PdCu$_8$(100) slab [No. 139], 11.5 Å slab by r2SCAN (remark: doubtful) -> DOS within ~0.2 eV of E$_F$ 0.326 states/eV per atom
Sc$_5$Co$_4$Sn [No. 123] by HSE06 -> DOS within ~0.2 eV of E$_F$ 0.309 states/eV per atom
CoNi2Cu [I4/mmm], (100) surface, 5.2 Å film by LDA -> DOS within ~0.2 eV of E$_F$ 1.417 states/eV per atom, DOS spin polarization near E$_F$ -75.69 %, highest spin moment of any atom 1.777 μB
Mg4YCu2 [R-3m], (10-11) surface, 8.1 Å film by r2SCAN+SOC -> DOS within ~0.2 eV of E$_F$ 0.548 states/eV per atom
PtSbSe [Pmn21] by r2SCAN -> DOS within ~0.2 eV of E$_F$ 0.486 states/eV per atom
MoMn$_2$Al [No. 123] by PBEsol -> DOS within ~0.2 eV of E$_F$ 1.002 states/eV per atom, mean magnitude of the group velocity on the Fermi surface 2.096 10⁵ m/s, DOS spin polarization near E$_F$ -52.58 %, isotropic shear modulus μ (Hill approximation) 109.0 GPa, Hill-averaged Young's modulus 281.3 GPa, elastic stiffness c11 393.2 GPa
AlSn4, (001) film, about 13 Å thick, with In for the outermost Sn by r2SCAN -> DOS within ~0.2 eV of E$_F$ 0.470 states/eV per atom
Zr$_2$Co$_3$Si$_4$(110) slab [No. 64], 9.6 Å slab by LDA -> DOS within ~0.2 eV of E$_F$ 0.737 states/eV per atom